Zn$_{2}$MgCaBa$_{2}$Se$_{6}$ (C2/m, #12) / PBEsol / electron effective mass m*: 0.40 m0
Au$_{3}$Sr$_{2}$Ge (R$\bar{3}$m, #166), -0.75% biaxial strain in the (0001) plane / r2SCAN-L / N(E) within ~0.2 eV of E$_{F}$: 0.424 states/eV per atom / E$_{strained}$ − E$_{unstrained}$: 1.338 meV per atom / mean in-plane stress σ$_{∥}$ (positive = tensile): -0.933 GPa
RhAsSe (P2$_{1}$3, #198), at 20 GPa / r2SCAN / V/N: 15.9 Å³/atom
AlNiGe (F$\bar{4}$3m, #216), at 16 GPa / LDA / frequency of the lowest Γ-point optical mode (negative values denote imaginary frequencies): 255.2 1/cm
Cu2C (Fm-3m) / r2SCAN / V/N: 10.0 Å³/atom
Mg4Pt3AuGa2 (C2), +1% biaxial strain in the (001) plane / r2SCAN / longest Mg bond length in the first coordination shell: 3.303 Å / out-of-plane strain ε$_{⊥}$ for the (001) orientation: -0.956 %
Mo$_{5}$Ta$_{2}$Nb (I4/mmm, #139) / r2SCAN / ρ$_{ph}$(300 K) in the ab plane: 4.662 μΩ cm / ρ$_{c}$ (phonon-limited, 300 K): 4.635 μΩ cm / λ$_{e}$-ph: 0.247 / electron MFP at room temperature: 18.18 nm
Sn$_{2}$PbTe$_{2}$Se (C2, #5) / PET-OMat-S (machine-learned potential) / ΔE$_{f}$: -0.37 eV atom⁻¹
Zn$_{2}$Al$_{2}$Ba (I4/mmm, #139) / LDA / ΔE$_{f}$: -0.26 eV atom⁻¹
Al$_{3}$IrTi$_{2}$ (R$\bar{3}$m, #166) / PBEsol (remark: without LO-TO splitting) / top zone-centre optical mode: 552 1/cm
Ru$_{2}$HfZr (P4/mmm, #123) / PBEsol / V/N: 16.7 Å³/atom
AlIn$_{5}$N$_{6}$ (R3, #146) / GFN1-xTB (tight binding) / frequency of the lowest Γ-point optical mode (negative values denote imaginary frequencies): 69.14 1/cm
Ti$_{4}$O$_{2}$PSe (P$\bar{6}$m2, #187) / r2SCAN / V/N: 12.8 Å³/atom
HgCs$_{2}$Rb$_{2}$P$_{2}$ (R$\bar{3}$m, #166) / PBEsol (remark: doubtful) / static k value: 9.1
BeMgSe2 (I-42d) / r2SCAN (remark: without LO-TO splitting) / top zone-centre optical mode: 498 1/cm
InSr$_{2}$BaO (P4/mmm, #123) / revTPSS / calculated energy band gap: 0.00 eV